Simulation summary

clean Rh(111), surface Rh atom (bonded to H and 9 Rh, and to Si of the adsorbate; 0.1 Å above the adsorbate-free surface's top heavy atom; one of 3 alike) beside reacted SiH3(NiPr2) (split into C6H14NSi (on Rh) and 3 × H (on Rh)), coverage 1.01 per nm²
functional: r2SCAN+rVV10
remark: other products may be lower
bond length Rh-H: 1.78 Å
shortest bond length Rh-Rh: 2.67 Å
longest bond length Rh-Rh: 2.76 Å
bond length Rh-Si (to the adsorbate): 2.28 Å